Crystal & Symmetry & System & Method & Result \\
\hline
cubic MgGa3 & Pm-3m & - & DFT-r2SCAN & G 17 GPa; Young's modulus E 46 GPa \\
trigonal Fe5Sn (0001) & P-3m1 & - & r2SCAN+rVV10 & specific surface energy 1.93 J/m2 \\
hexagonal Ni3InSn2 & P6/mmm & - & DFT-r2SCAN & compression modulus 125 GPa \\
MgSnAsP & Cc & - & DFT-r2SCAN & G 27 GPa; Young's modulus E 71 GPa \\
tetragonal Ba2HfO4 & I4/mmm & - & DFT-r2SCAN & formation energy per atom -3.42 eV/atom \\
hexagonal YCuIn & P-62m & - & r2SCAN+rVV10 & ωp,mid/ωp,max (principal values) 0.45; α_sol (flat surface) 43 %; light transmittance τv of a layer of thickness 10 nm under daylight illumination 25 %; plasmonic FOM (−Re ε/Im ε) at 633 nm 0.00; reflectance R at λ = 633 nm 51 %; reflectance difference between polarizations at 633 nm 9 points \\
Zn3BeSe4 & P-43m & - & evGW0 & calculated band gap 3.55 eV \\
hexagonal MoN2 (molybdenum dinitride) & P-6m2 & (0001) face & DFT-r2SCAN & workfunction 6.73 eV \\
CaCu3S3 & R-3 & (11-26) surface & DFT-r2SCAN & specific surface energy 0.48 J/m2 \\
tetragonal LaY5Cu4 & P4/mmm & - & DFT-r2SCAN & compression modulus 57 GPa \\
rhombohedral Sc6NpO12 & R-3 & - & Boltzmann equation in r2SCAN & proportion of κL due to wave-like phonon tunnelling at 300 K (Boltzmann equation, r2SCAN) 11.44 %; average relative linewidth ⟨Γ/ω⟩ at 300 K from the r2SCAN phonon Boltzmann equation 2.13 % \\
Y5Bi4Se & R-3m & - & r2SCAN+rVV10 & atomic volume 29.6 Å3/atom \\
YPdGa & Pnma & - & r2SCAN+rVV10 & formation energy per atom -0.95 eV/atom \\
ZrSnO4 & P2/c & - & DFT-PBEsol & calculated band gap 3.46 eV \\
tetragonal ScTi2Al5 (114) & I4/mmm & - & DFT-r2SCAN & specific surface energy 1.57 J/m2 \\
cubic MgCr4Se8 & F-43m & - & DFT-r2SCAN & calculated band gap 0.00 eV \\
cubic Hf3Al3C & Fd-3m & - & DFT-r2SCAN & total magnetic moment per atom 0.00 μ_B/atom \\
tetragonal MgHgCd2S4 & I-42m & - & r2SCANh & εs 9.8 \\
hexagonal Sc3SeS2 (10-10) & P63/mmc & - & DFT-r2SCAN & workfunction 3.08 eV \\
monoclinic Mg3Se2S & Cc & - & r2SCAN+rVV10 & calculated smallest direct gap 3.48 eV \\
orthorhombic Cr3Mn8Si8 & Pnma & - & DFT-r2SCAN & highest magnetic moment on any atom 3.09 μB; magnetization 0.00 T; Fermi-level spin polarization magnitude 0.00 %; ferromagnetic stabilization energy relative to the lowest competing magnetic order -11 meV per magnetic atom \\
orthorhombic SrMgH4 & Cmc21 & - & DFT-r2SCAN & theoretical density 2.59 g/cm³; energy relative to competing phases -6 meV/atom; cohesive energy Ec 2.63 eV/atom \\
tetragonal Mg3ZnS4 & I-42m & - & DFT-r2SCAN & atomic volume 21.9 Å3/atom \\
hexagonal MgNi3Si2 & P63/mmc & - & DFT-r2SCAN & ρ(300 K) 10.7 micro-ohm cm \\